We ran HISS on V_O–H complex near the a-Al2O3/a-InGaZnO4 interface (1.2 Å into the amorphous Al2O3 from interface 1) (remark: one site in one model; includes a wider rearrangement of the stack; a lower structure may be missing; the passivant doesn't stay bonded at the defect; not checked against measurements) and found that its E_bind of H (isolated-atom reference, positive = stable against loss of the atom), same charge +2 with and without the atom is 1.51 eV, its binding energy of H relative to a free H atom (positive if bound), Fermi level at the VBM of amorphous InGaZnO4 is 6.48 eV, its hydrogen binding energy (positive when bound, relative to the free atom) for a midgap Fermi level in amorphous InGaZnO4 is 4.70 eV and its dissociation energy for release of a free H atom, E_F = E_CBM of a-InGaZnO4 is 2.93 eV.
When a Si dangling bond (backed by three O) with added H near the interface of SiO2 on Si(001) (model 4) (3.3 Å into the amorphous SiO2 from interface 1) is calculated with DFT-r2SCAN (remark: one site in one model; a lower structure may be missing; the same calculation in HSE06 missed its lab check), the E_bind of H (isolated-atom reference, positive = stable against loss of the atom), same charge 0 with and without the atom is 4.24 eV and the H detachment energy to a free atom (electron chemical potential at the Si conduction band bottom, positive if bound) is 4.24 eV.